First-principles data

- In2 Lu1 S4 [Imma, no. 74]: PET-MAD-S 1.6 (machine-learned potential) ΔEf -1.24 eV atom⁻¹
- Hg6 S1 Se1 Te4 [C2, no. 5]: rVV10 (remark: doubtful: it includes the strain energy of another functional's geometry) ΔEf -0.05 eV atom⁻¹
- Ba4Bi2O [I4/mmm]: r2SCAN meta-GGA ΔEf -1.70 eV atom⁻¹
- Ca1 Ir1 Si3 [I4mm, no. 107]: r2SCAN meta-GGA ΔEf -0.66 eV atom⁻¹
- Cu1 S2 Sc1 [P3m1, no. 156]: PET-MAD-S 1.6 (machine-learned potential) ΔEf -1.53 eV atom⁻¹
- Sm2 Y1 Zn1 [P4mm, no. 99]: PET-OMat-S (machine-learned potential) ΔEf -0.17 eV atom⁻¹
- Hf1 N1 Sc2 Zn1 [P4/mmm, no. 123]: DFT-LDA (remark: doubtful: it includes the strain energy of another functional's geometry) ΔEf -1.09 eV atom⁻¹
- TiNbGaC [P63mc]: PET-MAD-S 1.6 (machine-learned potential) ΔEf -0.78 eV atom⁻¹
- AuNbF6 [Fm-3m]: LAK ΔEf -2.72 eV atom⁻¹
- ThCr2Si2-type SrCo2Si2: r2SCAN meta-GGA ΔEf -0.47 eV atom⁻¹
- As2 Ga7 P5 [R3m, no. 160]: PET-OMat-S (machine-learned potential) ΔEf -0.39 eV atom⁻¹
- LaAuSeTe [R-3m]: r2SCAN meta-GGA ΔEf -1.31 eV atom⁻¹
- Ca1 Cu2 In1 [Fm-3m, no. 225]: DFT (PBEsol) ΔEf -0.13 eV atom⁻¹
- Al1 Hf2 Pt2 Sb1 [I-42d, no. 122]: DFT (PBEsol) ΔEf -0.99 eV atom⁻¹
- yttrium niobate [Cmcm, no. 63]: DFT (PBEsol) ΔEf -3.07 eV atom⁻¹
- Br1 Ca2 H3 [P-3m1, no. 164]: PET-OMat-S (machine-learned potential) ΔEf -0.99 eV atom⁻¹
- lanthanum sulfide bromide [P4/nmm, no. 129]: r²SCAN+D3(BJ) ΔEf -2.55 eV atom⁻¹
- Ba4 Co1 Cu1 O6 [C2/m, no. 12]: r²SCAN+rVV10 ΔEf -2.32 eV atom⁻¹
- Si9 Sn1 [Imm2, no. 44]: DFT (PBEsol) ΔEf 0.05 eV atom⁻¹
- C1 Lu2 [P-3m1, no. 164]: r2SCAN meta-GGA ΔEf -0.50 eV atom⁻¹
- Ba2 Cu1 Pt1 [Amm2, no. 38]: HSE06 hybrid DFT (remark: doubtful: it includes the strain energy of another functional's geometry) ΔEf -0.45 eV atom⁻¹
- Al2 As1 In2 Sb3 [P3m1, no. 156]: PET-MAD-S 1.6+D3(BJ) (machine-learned potential) ΔEf -0.25 eV atom⁻¹
- Be1 Mg3 S1 Te3 [R3m, no. 160]: HSE06 hybrid DFT ΔEf -0.97 eV atom⁻¹
- NbMoS4 [Amm2]: optB88-vdW ΔEf -1.21 eV atom⁻¹
- Ca1 S1 Se2 Zn2 [I-4m2, no. 119]: mBEEF ΔEf -1.10 eV atom⁻¹
- Cl5 Cs1 Rb4 [Immm, no. 71]: HSE06 hybrid DFT ΔEf -2.07 eV atom⁻¹
- Al1 As1 In3 Sb3 [Pmm2, no. 25]: r2SCAN meta-GGA ΔEf -0.28 eV atom⁻¹
- C1 Hf1 Ru1 [P-62m, no. 189]: WC (remark: doubtful: it includes the strain energy of another functional's geometry) ΔEf -0.33 eV atom⁻¹
- bismuth tantalate [Cm, no. 8]: SevenNet-l3i5 (machine-learned potential) ΔEf -2.17 eV atom⁻¹
- Zr2MoPd [Fm-3m]: DFT-LDA ΔEf -0.39 eV atom⁻¹
- Cs2 F6 Li3 Na1 [C2, no. 5]: RPA@r²SCAN ΔEf -2.97 eV atom⁻¹
- In6NP2As3 [P3m1]: optPBE-vdW ΔEf -0.07 eV atom⁻¹